First-principles data

With BEEF-vdW on rev-vdW-DF2 geometries, we obtain for an ordered monolayer of the phosphonic acid C18H39O3P (R-PO(OH)2 → RPO3H* + H*, R = octadecyl, H* on a surface anion) on unfunctionalized AlN(10-10) (surface density 2.59 molecules per nm², 2 in each cell) (remark: this kind of calculation missed its lab check; such changes were mostly too negative; protons moved, so the layer isn't quite the equation's product) a ΔΦ (vacuum level shift, no band bending) of 1.22 eV.
Calculations on a Zn atom (bonded to 4 O at 1.88 to 2.12 Å) in amorphous Ga-Zn-O with Ga:Zn = 1:5 (quenched, defect-free, sample ID 3) with LAK on r2SCAN geometries (remark: such values missed their lab check; a learned potential made the glass) yield a C_Q(⁶⁷Zn) of 25.7 MHz.
Calculations on an O atom (neighbours In at 2.05 Å (which has 4 O), In at 2.16 Å (5 O), In at 2.31 Å (6 O), In at 2.35 Å (6 O); 2.18 Å from the defect) at an O vacancy (charge +2; the missing O was bonded to 3 In and 1 Ga; nearest metals In at 2.4 Å, In at 2.4 Å, Ga at 2.5 Å, In at 2.6 Å and Ga at 3.1 Å) in amorphous In-Ga-O with In:Ga = 1:1 (broadening = 1 eV, energy calibrated to expt. ZnO peak) with r2SCAN with half a core hole (remark: not checked against measurements; a learned potential made the glass; includes a lasting rearrangement of the glass) yield an O K-edge σ_abs at peak 1 of 3 of 1.27 Mb, an O K-edge absorption cross section at the 2nd of 3 peaks of 0.76 Mb and an O K-edge absorption cross section at the 3rd of 3 peaks of 0.63 Mb.
With DD-r2SCAN, we obtain for a complex of Be at an interstitial site and a substitutional Mn impurity at the Ga site in α-GaN (most favourable atomic arrangement for each defect charge) (remark: not checked against measurements) a V_rel (q = +1, EF = VBM) of 8.9 Å3, a defect relaxation volume in charge state +1 at EF = E_CBM of 15.0 Å3, a formation energy shift per percent of tensile biaxial (001) strain, q = +1, at EF = EV of -131 meV/%, a rate of change of the formation energy with uniaxial-stress tensile strain along [100], q = +1, Fermi energy at the valence band edge, lowest value over orientations of -53 meV/% and a formation energy change per unit tensile strain under [100] uniaxial stress, highest value over orientations, q = +1, EF at the valence band maximum of -26 meV/%.
Calculations on an ordered monolayer of the alkyne C20H38 (R-C≡CH → RCC* + ½ H2, R = octadecyl) on bare Ta(110) substrate (surface density 4.35 molecules per nm², 1 in each cell) with rev-vdW-DF2 (remark: this kind of calculation missed its lab check; such changes were mostly too negative) yield a ΔΦ of -1.00 eV.
Calculations on (Al, H)-codoped Hf0.5Zr0.5O2 in the antipolar Pbca structure (3.12% cation and 1.56% anion substitution, respectively) (stress-free, Zr16Hf15AlO63H SQS supercell, one configuration) with DFT (PBEsol) (remark: not checked against measurements) yield a relative energy (polar Pca2_1 phase = 0) of -7.7 meV per formula unit.
Calculations on the gas-phase ligand-exchange reaction NbH3F2 + SiH4 → NbH4F + SiH3F with transition-state theory with Eckart tunneling on CCSD(T)//ωB97X-D3(BJ) (remark: not checked against measurements; its basis overbinds saddles with such heavy atoms, so the barrier is probably too low) yield a log10(k∞/cm³ molecule⁻¹ s⁻¹) at 100 °C of -26.2, a log10(k∞/cm³ molecule⁻¹ s⁻¹) at 200 °C of -23.5, a log10(k∞/cm³ molecule⁻¹ s⁻¹) at 300 °C of -21.7 and a log10(k∞/cm³ molecule⁻¹ s⁻¹) at 400 °C of -20.5.
With B2GP-PLYP-D3(BJ)//ωB97X-D3(BJ), we obtain for dissociation of bis(trimethylsilyl)amide from GeH3(hmds) in the gas phase (hmds: bis(trimethylsilyl)amido) (remark: not checked against measurements) a bond dissociation energy at 0 K of 3.93 eV.